First-principles data

TASK predicts that an O vacancy near the interface of amorphous Al2O3 on amorphous InGaZn4O7 (0.2 Å into the amorphous Al2O3 from interface 1) (remark: one site in one model; one charge is only metastable; a nearby site is lower; a lower state of another sort isn't counted; a lower structure may be missing; the same calculation in HSE06 missed its lab check) has a (+2/+1) charge transition level above the VBM of amorphous InGaZn$_{4}$O$_{7}$ of 2.36 eV.

B2GP-PLYP-D3(BJ)//ωB97X-D3(BJ) gives the gas-phase dissociative electron attachment e⁻ + PPhCl2 → PPhCl + Cl⁻ (remark: not checked against measurements) a 0 K thermochemical threshold energy of -0.22 eV.

HSE predicts that O vacancy in the vicinity of the a-InGaZnO$_{4}$/a-SiO$_{2}$ interface (4.3 Å into the amorphous SiO2 from interface 2, at a site bonded to 2 Si) (remark: one site in one model; includes a wider rearrangement of the stack; not converged with the cell's size; this method missed its lab check) has an effective Hubbard correlation energy U of the defect at charge +1 of -3.48 eV.

PBEsol ΔSCF on HSE06 geometries predicts that a Si atom (bonded to 4 Si at 2.33 to 2.36 Å; 2.1 Å into the Si0.75Ge0.25 from the interface) in a stack of Si$_{0.75}$Ge$_{0.25}$(001)/SiO$_{2}$ heterostructure with the Si$_{0.75}$Ge$_{0.25}$ epitaxially strained to Si (remark: atoms' shifts narrowly missed their lab check; one small model of the interface; the alloy is an ordered stand-in; the frozen core made Si's shifts 12% too large in test molecules) has a Si 2p BE shift (reference: mean peak position inside the Si$_{0.75}$Ge$_{0.25}$) of -0.30 eV, a Si 2p BE shift due to initial-state effects, relative to the average BE inside the Si$_{0.75}$Ge$_{0.25}$ of -0.42 eV and a core-hole screening contribution to the Si 2p shift with respect to the average line in the interior of the Si$_{0.75}$Ge$_{0.25}$ of 0.12 eV.

HSE06 on r²SCAN geometries predicts that an O atom (bonded to 1 In and 3 Zn; 3.66 Å from the defect) at an O vacancy (charge +2; the missing O was bonded to 3 In and 2 Zn; nearest metals In at 2.5 Å, In at 2.5 Å, Zn at 2.5 Å, In at 2.6 Å and Zn at 2.7 Å) in amorphous indium zinc oxide with an atomic In:Zn ratio of 1:5 (remark: such values missed their lab check; a learned potential made the glass) has a ¹⁷O C_Q of 2.52 MHz.

HSE06-D3(BJ)//r²SCAN+rVV10 predicts that the reaction O-[C3H9Si]* + RuCpEt(CO)2 → O-Ru(C5H5)(CO)2* + [C3H9Si]Et (RuCpEt(CO)2 = dicarbonyl(cyclopentadienyl)(ethyl)ruthenium) at a full inhibitor layer of (dimethylamino)trimethylsilane (bound by SiMe3(NMe2) + H* → SiC3H9* + C2H7N; 2.8 per nm²), less one molecule per cell, on OH-terminated amorphous SiO$_{2}$ (4.1 OH nm⁻²) (1.45 nm² cell) (remark: not checked against measurements; from a constrained structure, not a true saddle; one patch of a glass that a learned potential made; the slab has a lower form) has an apparent activation energy relative to the separated reactants of 4.46 eV and an activation energy E$_{a}$ referenced to the adsorbed state of 5.26 eV.

harmonic transition-state theory on rev-vdW-DF2 gives the surface reaction CH$_{2}$CH_ads → CH$_{2}$_ads + CH_ads over Ir(111) (remark: this method missed its lab check on barriers) a log10 of the forward rate coefficient in s⁻¹ at 200 °C of 1.6, a log10 of the forward rate coefficient in s⁻¹ at 300 °C of 3.7, a log10 of the forward rate coefficient in s⁻¹ at 400 °C of 5.2 and a log10(k$_{rev}$/s⁻¹) at 300 °C, per site at unit coverages of 0.8.

PBE0-D3(BJ) gives the gas-phase reaction HfCp2Cl2 + H2O → HfCp2Cl(OH) + HCl (remark: not checked against measurements) a reaction enthalpy at 298 K of 50.9 kJ/mol and an entropy change of the reaction at 298 K and 1 bar of 3 J/(mol K).